Calculated properties

| Formula | Space group | Case | expt. | Functional | Remark | Result |
|---|---|---|---|---|---|---|
| Ce$_{2}$SbBi | #166 | - | - | PBEsol | - | ρ$_{calc}$ 8.039 g cm⁻³; average nearest-neighbor distance 3.147 Å; cell parameter a 4.466 Å; cell length c 21.92 Å; mean distance between the cerium site and the 6 closest atoms 3.160 Å |
| KErH2 | P-3m1 | - | - | PBEsol | - | ρ$_{calc}$ 4.325 g cm⁻³; average nearest-neighbor distance 2.548 Å; cell parameter a 3.584 Å; cell length c 7.192 Å; mean distance between the erbium site and the 6 closest atoms 2.280 Å |
| zirconium niobium fluoride (ZrNbF$_{6}$) | #225 | - | - | PBEsol | - | ρ$_{calc}$ 3.504 g cm⁻³; average nearest-neighbor distance 2.064 Å; cell parameter a 8.268 Å; mean distance between the niobium site and the 6 closest atoms 2.070 Å |
| Sn$_{3}$C$_{2}$Si | #156 | - | - | PBEsol | - | ρ$_{calc}$ 6.164 g cm⁻³; average nearest-neighbor distance 2.124 Å; cell parameter a 3.240 Å; cell length c 12.10 Å; mean distance between the carbon site and the 4 closest atoms 1.941 Å |
| Li7TaSe6 | R3 | - | - | LDA | - | ρ$_{calc}$ 4.460 g cm⁻³; average nearest-neighbor distance 2.474 Å; cell parameter a 7.054 Å; cell length c 18.23 Å; first-shell ⟨d⟩ at the Se site 2.523 Å |
| lithium yttrium niobium oxide (Li$_{4}$YNbO$_{6}$) | #5 | - | - | PBEsol | - | ρ$_{calc}$ 4.194 g cm⁻³; average nearest-neighbor distance 2.041 Å; cell parameter a 5.267 Å; b lattice parameter 9.159 Å; cell length c 5.357 Å; lattice parameter β (conventional cell) 110.5 ° |
| CuInW2O8 | P2 | - | - | PBEsol | - | ρ$_{calc}$ 8.069 g cm⁻³; average nearest-neighbor distance 1.902 Å; cell parameter a 4.787 Å; b lattice parameter 5.801 Å; cell length c 4.997 Å; lattice parameter β (conventional cell) 91.24 ° |
| scandium aluminum nitride (ScAl$_{5}$N$_{6}$) | #146 | - | - | PBE | - | ρ$_{calc}$ 3.260 g cm⁻³; average nearest-neighbor distance 1.917 Å; cell parameter a 5.563 Å; cell length c 15.05 Å; mean distance between the scandium site and the 4 closest atoms 2.083 Å |
| Ge4SSeTe2 | No. 6 | - | - | r2SCAN+rVV10 | - | ρ$_{calc}$ 5.466 g cm⁻³; average nearest-neighbor distance 2.600 Å; cell parameter a 5.937 Å; b lattice parameter 3.999 Å; cell length c 8.497 Å; lattice parameter β (conventional cell) 98.50 ° |
| cadmium mercury sulfide (CdHgS$_{2}$) | #115 | - | - | PBEsol | - | ρ$_{calc}$ 6.238 g cm⁻³; average nearest-neighbor distance 2.528 Å; cell parameter a 4.146 Å; cell length c 5.842 Å; mean distance between the sulfur site and the 4 closest atoms 2.536 Å |
| Li-Ga compound Li$_{3}$Ga | #225 | - | - | LDA | - | ρ$_{calc}$ 2.576 g cm⁻³; cell parameter a 6.158 Å |
| TiReS$_{3}$Te | #156 | - | - | PBE+D3(BJ) | - | ρ$_{calc}$ 6.446 g cm⁻³; average nearest-neighbor distance 2.456 Å; cell parameter a 3.342 Å; cell length c 12.19 Å; mean distance between the titanium site and the 3 closest atoms 2.375 Å |
| niobium monocarbide | #187 | - | NbC (cubic, Fm-3m): density 7.82 g/cm³ (298 K) | PBEsol | - | ρ$_{calc}$ 7.689 g cm⁻³; average nearest-neighbor distance 2.257 Å; cell parameter a 3.026 Å; cell length c 2.858 Å; mean distance between the carbon site and the 6 closest atoms 2.257 Å |
| Na3VAs2Cl2 | Fmm2 | at 0.5 GPa | - | PBE | - | ρ$_{calc}$ 2.871 g cm⁻³; average nearest-neighbor distance 2.469 Å; shortest V–X distance (X in the first shell) 2.267 Å; maximum distance from V to its first-shell neighbors 2.296 Å; relative volume change -16.79 % |
| strontium hafnium manganese oxide (Sr$_{2}$HfMnO$_{6}$) | #123 | - | - | PBEsol | not the ground state | ρ$_{calc}$ 6.758 g cm⁻³; average nearest-neighbor distance 2.087 Å; cell parameter a 3.988 Å; cell length c 7.795 Å; mean distance between the hafnium site and the 6 closest atoms 2.017 Å |
| In3AlB2N6 | Cm | - | - | rev-vdW-DF2 | - | ρ$_{calc}$ 5.438 g cm⁻³; average nearest-neighbor distance 1.740 Å; cell parameter a 13.07 Å; b lattice parameter 2.981 Å; cell length c 8.045 Å; lattice parameter β (conventional cell) 111.6 ° |
| Ga4Se3Te3 | Cm | - | - | PBE+D3(BJ) | - | ρ$_{calc}$ 6.082 g cm⁻³; average nearest-neighbor distance 2.630 Å; cell parameter a 15.38 Å; b lattice parameter 3.837 Å; cell length c 8.371 Å; lattice parameter β (conventional cell) 96.39 ° |
| AlB$_{2}$N$_{2}$Sb | #8 | - | - | PBEsol | - | ρ$_{calc}$ 3.679 g cm⁻³; average nearest-neighbor distance 1.674 Å; cell parameter a 8.763 Å; b lattice parameter 2.608 Å; cell length c 8.256 Å; lattice parameter β (conventional cell) 108.3 ° |
| titanium tantalum oxide (TiTaO$_{4}$) | #119 | - | - | PBE | - | ρ$_{calc}$ 6.370 g cm⁻³; average nearest-neighbor distance 2.007 Å; cell parameter a 3.928 Å; cell length c 9.894 Å; mean distance between the tantalum site and the 6 closest atoms 2.004 Å |
| ScBN$_{2}$ | #187 | - | - | rev-vdW-DF2 | - | ρ$_{calc}$ 2.456 g cm⁻³; average nearest-neighbor distance 1.828 Å; cell parameter a 3.166 Å; cell length c 6.527 Å; mean distance between the scandium site and the 3 closest atoms 1.828 Å |
| cubic rhenium trioxide | - | - | density 7.43 g/cm³ | PBEsol | - | ρ$_{calc}$ 7.272 g cm⁻³; average nearest-neighbor distance 1.884 Å; shortest Re–X distance (X in the first shell) 1.884 Å; maximum distance from Re to its first-shell neighbors 1.884 Å |
| In$_{3}$GaAs$_{2}$P$_{2}$ | #115 | - | - | PBE | - | ρ$_{calc}$ 4.904 g cm⁻³; average nearest-neighbor distance 2.561 Å; cell parameter a 4.208 Å; cell length c 11.97 Å; mean distance between the phosphorus site and the 4 closest atoms 2.522 Å |
| Ti-Mo-Al compound TiMoAl$_{2}$ | #123 | - | - | PBE | - | ρ$_{calc}$ 5.210 g cm⁻³; average nearest-neighbor distance 2.763 Å; cell parameter a 2.763 Å; cell length c 8.261 Å; mean distance between the molybdenum site and the 12 closest atoms 2.803 Å |
| gallium niobate | #115 | - | - | PBEsol | - | ρ$_{calc}$ 6.173 g cm⁻³; average nearest-neighbor distance 1.925 Å; cell parameter a 3.407 Å; cell length c 5.251 Å; mean distance between the gallium site and the 4 closest atoms 1.945 Å |